When ordered Sr<sub>0.5</sub>Ca<sub>1.5</sub>Li (P4mm) is calculated with r2SCAN meta-GGA, the V/N is 38.0 Å^3/atom. When CaLa<sub>2</sub>SnO<sub>6</sub> (R3) is calculated with DFT (PBEsol), the V/N is 14.4 Å^3/atom. When VMoSi<sub>2</sub>Ge<sub>2</sub> (Cm) is calculated with HSE06 hybrid DFT, the V/N is 13.7 Å^3/atom. We ran HSE06 hybrid DFT on BaSnN<sub>2</sub> (I-42d) and found that its V/N is 18.4 Å^3/atom. When Mg<sub>2</sub>Cu<sub>3</sub>S<sub>4</sub>Te (R3m) (uniaxially strained by -1.5% along [0001]) is calculated with HSE06 hybrid DFT, the V/N is 21.0 Å^3/atom. When Mg<sub>4</sub>P<sub>6</sub>As<sub>12</sub>S (I-43m) is calculated with DFT-LDA, the V/N is 25.2 Å^3/atom. We ran r2SCAN meta-GGA on ordered ZnS<sub>0.5</sub>Te<sub>0.5</sub> (P3m1) (uniaxially strained by +3% along [0001]) and found that its V/N is 24.3 Å^3/atom. We ran HSE06 hybrid DFT on W<sub>2</sub>CoIrNi<sub>2</sub>Si<sub>6</sub> (Fmm2) and found that its V/N is 14.1 Å^3/atom. We ran rVV10 on Sc<sub>2</sub>GeS<sub>4</sub> (R-3m) and found that its V/N is 23.3 Å^3/atom. When VS<sub>2</sub> (P4<sub>2</sub>/mnm) is calculated with DFT (PBEsol), the V/N is 16.7 Å^3/atom. We ran PET-MAD-S 1.6 (machine-learned potential) on Zr<sub>4</sub>Si<sub>2</sub>CN (P-3m1) and found that its V/N is 15.9 Å^3/atom. When CaIrRuSn<sub>2</sub> (I-4m2) is calculated with vdW-DF3-opt1, the V/N is 21.4 Å^3/atom.